Computed values

| compound | space group | system | functional | remark | lowest Γ-point phonon frequency excluding acoustic modes (imaginary reported as negative) [cm⁻¹] |
|---|---|---|---|---|---|
| Al₂EuPt | R3m | - | MACE-MPA-0 (machine-learned potential) | - | 83.09 |
| Na₃Te₄V | P-43m | - | PET-OMAD-S (machine-learned potential) | - | 15.17 |
| Ag₂S₄ScTl | I-4 | - | PET-OMat-S (machine-learned potential) | - | 26.97 |
| InAlO3 | Pm-3m | - | SevenNet-0 (machine-learned potential) | - | -128.4 |
| C₁₁H₁₅CuCl₂N₂O₂ | P1 | - | PET-MAD-S 1.6+D3(BJ) (machine-learned potential) | - | 39.44 |
| HgP₄TeTl₄ | R3m | - | MACE-MPA-0 (machine-learned potential) | - | 11.17 |
| S₂Zr | - | ultrathin sheet | CHGNet 0.3.0 (machine-learned potential) | - | 137.2 |
| CrCu₂Fe₅ | I4/mmm | - | PBEsol | doubtful | 155.2 |
| Nb₁₅V | Cmmm | - | MACE-MPA-0 (machine-learned potential) | - | 74.24 |
| C₄NTi₄W | R-3m | - | SevenNet-0 (machine-learned potential) | - | 56.72 |
| La2CdZnBi2O2 | P-4m2 | - | BEEF-vdW | - | 24.47 |
| ordered ZnS₀.₂₅Te₀.₇₅ | P3m1 | - | Stillinger-Weber (force field) | - | 45.07 |
| Co₄CuPd | P-6 | - | LDA | - | 147.9 |
| AlGeNaSe₄ | I-4 | - | PET-OMAD-S (machine-learned potential) | - | 59.37 |
| Hf5Al | P-62m | - | PET-MAD-S 1.6 (machine-learned potential) | - | 84.32 |
| Rh₄RuSi₅ | Cmmm | - | PET-OMat-S (machine-learned potential) | - | 19.91 |